Compound & Space group & Case & Method & Remark & Result & measured \\
\hline
LiScU2O4Cl8 & C2/m & - & r2SCAN+rVV10 & - & bulk modulus 22 GPa & - \\
Sc$_{2}$GdRb$_{3}$O$_{6}$ & C2/m, monoclinic & - & HSE06 & the magnetic order is undecided & largest atomic moment 6.87 μB; magnetisation 0.43 T; lead of parallel spins over the best other order 0.0 meV per magnetic atom & - \\
Y$_{2}$Sr$_{3}$Ge$_{3}$O$_{12}$ garnet & - & Ga-for-Ge substitution (Ga$_\text{Ge}$) & the study of a defect (r2SCAN, against HSE06's band edges, with one trapped carrier's self-interaction removed) & - & dopant's formation energy in mid-gap 0.33 eV & - \\
barium arsenate & R-3m, rhombohedral & - & HSE06 & - & calculated least direct gap 6.54 eV; density 5.55 g/cm³; energy above competing phases -152 meV/atom & density 5.6 g/cm³ (trigonal) \\